Calculated properties

ZnLaPt2Al2 (space group P-3m1) by HSE06 hybrid DFT => average volume per atom 19.0 Å^3/atom